Calculated properties

crystal & case & functional & remark & effective coordination number of Ca & mean bond length of O [Å] \\
\hline
tetragonal HfO2 (P42/nmc) with cation sites 3.12% occupied by Ca and O sites 1.56% vacant for compensation and 1.56% vacant uncompensated & unstressed, disorder represented by a single Hf31CaO62 quasirandom cell & r²SCAN+rVV10 & the tetragonal cell is distorted, and is tetragonal only on average & 6.6 & 2.136 \\